Computed values

Within r²SCAN, Ga₂AlAs₂Sb in Imm2 is found to have a bulk modulus B_0 of 66 GPa.

Within HSEsol, beta-UCdO₄(010) surface (t_film = 7.1 Å) is found to have an E_vac − E_CBM of 4.11 eV.

Within r²SCAN, La_Y (next to 3 Ge and 3 Te) in Y₈PtGe₃Te₄ in R3̄m (sublattice concentration 1/16) is found to have a cell length a of 8.486 Å, a lattice parameter c of 21.46 Å, an average bond length at the dopant site (6 nearest neighbors) of 3.110 Å and an atomic volume change ΔΩ/Ω_0 of 1.185 %.

The (10-10) surface of β-SrCN2 in R-3m (6.8 Å film) was studied in HSE, where its computed E_g^dir equals 2.850 eV.

Within r²SCAN, neutral V_Ni in RuNi₂Al₃ in P3̄m1 (36-atom supercell) is found to have a DOS near E_F (about ±0.4 eV) of 0.441 states/eV per atom.

Within PET-MAD-S 1.6 (machine-learned potential), neutral V_As (next to 2 Cd and 6 Zn) in CsCdZn₃As₃ in Pmm2 (32-atom cell, chemical potentials of the pure elements) is found to have a defect formation energy of 1.47 eV.

Fe substituting for Ni in CoNiAl6 in P-6m2 (1 in 4) was studied in r²SCAN, where its cell length a equals 4.127 Å, its lattice parameter c equals 7.506 Å, its average bond length at the dopant site (11 nearest neighbors) equals 2.561 Å and its atomic volume change ΔΩ/Ω_0 equals -0.284 %.

Within HSE, a neutral Sr-on-Te antisite in SrTeO4 in C2/c (24-atom cell) is found to have a mean radial displacement of the defect's first coordination shell (positive outward) of 0.402 Å and a maximum host-atom displacement of 0.832 Å.

Within HSE06+D3, S_Br in ZrSe₂Br₂ in C2/m (sublattice concentration 1/12) is found to have a cell length a of 6.763 Å, a b of 12.50 Å, a lattice parameter c of 7.186 Å, an average bond length at the dopant site (2 nearest neighbors) of 2.471 Å and an atomic volume change ΔΩ/Ω_0 of -0.194 %.

Within r²SCAN+SOC, Pb_In in La₄InTe₃ in I4/mmm (sublattice concentration 1/4) (remark: doubtful: it includes the strain energy of another functional's geometry) is found to have a substitution energy E_sub of -0.75 eV.

Within DFT-LDA, Au₄GaSnSb₂(100) surface in I4/mmm (t_film = 14.0 Å) is found to have a WF of 4.78 eV.

Within r²SCAN, Ge₄Sb₂Te₅Se in Pm is found to have a DOS near E_F (about ±0.4 eV) of 0.236 states/eV per atom.

Within HSE, the (11-20) surface of YPd2Si in P63/mmc (10.6 Å film) (remark: doubtful: it includes the strain energy of another functional's geometry) is found to have a γ_surf of 1.45 J/m2.

Within MS-B86bl, Sc₄TiIr₅(110) surface in P4/mmm (t_film = 8.7 Å) is found to have a DOS near E_F (about ±0.2 eV) of 0.696 states/eV per atom.

The (100) surface of HfAuAg in P4/nmm (10.3 Å film) was studied in r²SCAN (remark: doubtful), where its DOS near E_F (about ±0.2 eV) equals 0.476 states/eV per atom.

Within GGA-PBEsol, Ti2Co2Al in P4/mbm is found to have a volume per atom of 13.3 Å³/atom.

Pd₂Co₃NiSn₈ in P1 was studied in HSE, where its computed band gap E_g equals 0.00 eV.

La₂PbI₂ in P3̄m1 was studied in optB86b-vdW (remark: doubtful: the gap is so narrow that the bands may be crossed or inverted), where its computed E_g^dir equals 0.299 eV.

Within HSE, neutral S_Pb (next to 5 S and 1 Se) in Pb₇S₆Se in R3̄ (28-atom supercell) is found to have a mean radial displacement of the defect's first coordination shell (positive outward) of 0.002 Å and a maximum host-atom displacement of 0.751 Å.

Neutral Hᵢ in beta-mercury (32-atom supercell) was studied in GGA-PBEsol, where its maximum host-atom displacement equals 0.407 Å.

CdZn₂Te₃(100) surface in Cmc2₁ (t_film = 13.1 Å) was studied in bond-order (force field), where its γ_surf equals 0.71 J/m2.

Neutral V_La (12-fold site) in La₂Zn₂Al₃ in P2₁/m (28-atom supercell) was studied in r²SCAN, where its mean radial displacement of the defect's first coordination shell (positive outward) equals -0.038 Å and its maximum host-atom displacement equals 0.169 Å.

A neutral S vacancy (next to 1 Ac, 3 Na and 2 Y) in Na2AcYS4 in P2/m (32-atom cell, from the pure elements) was studied in AM05 (remark: doubtful: it includes the strain energy of another functional's geometry), where its defect formation energy equals 4.48 eV.

PtAg(101̄1) surface in R3̄m (t_film = 7.2 Å) was studied in HSE, where its DOS near E_F (about ±0.2 eV) equals 0.639 states/eV per atom.

Within SevenNet-l3i5 (machine-learned potential), Rh₃Sn₄ in C2/m is found to have a bulk modulus B_0 of 98 GPa.

Within DFT-LDA, neutral Ga_Ir in BaIrPtGa₂ in P4/nmm (30-atom supercell) is found to have a DOS near E_F (about ±0.4 eV) of 0.500 states/eV per atom.

Within AM05, Ta_Zr in ZrNi₂Si₂ in I4/mmm (sublattice concentration 1/5) (remark: doubtful: it includes the strain energy of another functional's geometry) is found to have a substitution energy E_sub of 1.63 eV.

Within r²SCAN, LaNi₂Al₃ in P6/mmm is found to have a cell length a of 5.378 Å and a lattice parameter c of 4.031 Å.

F_O in Sr₂ZrMnO₆ in Fm3̄m (sublattice concentration 1/24) was studied in HSE (remark: not the ground state), where its computed energy of the lowest unoccupied state relative to the highest occupied state equals 1.746 eV, its total magnetic moment per cell equals 13 μB and its largest local magnetic moment (spin contribution) equals 3.452 μB.

Hg2Zn3Te5 in Cm was studied in Stillinger-Weber (force field), where its volume per atom equals 30.4 Å³/atom.

Neutral V_Te in HfSnS₂Te₂ in P3̄m1 (24-atom cell, chemical potentials of the pure elements) was studied in DFT-LDA (remark: doubtful: it includes the strain energy of another functional's geometry), where its defect formation energy equals 3.21 eV.

Within HSE, HfTaAu in P4/nmm is found to have a DOS near E_F (about ±0.2 eV) of 0.608 states/eV per atom.